{"compound": "amorphous InGaZnO4 of low density (5.24 g/cm³)", "system": "In atom (bonded to 5 O at 2.09 to 2.17 Å), defect-free, quenched sample 2", "method": "r2SCAN meta-GGA", "remark": "such values missed their lab check, which had only other elements; a learned potential made the glass", "quadrupole coupling C_Q of ¹¹⁵In [MHz]": 104, "field-gradient asymmetry η": 0.69}